{"compound": "BaTiO3 (perovskite, 8 f.u.) with In-for-Ti substitution (×1) and interstitial H (×1)", "system": "lowest-energy config. found, stress σ = 0, s.g. P1", "method": "r²SCAN+rVV10", "remark": "not checked against measurements", "maximum displacement of oxygen atoms from their ideal sites [Å]": 0.26, "average H bond length [Å]": 0.973, "d_min of H bonds [Å]": 0.973, "effective co-ordination number of hydrogen": 1}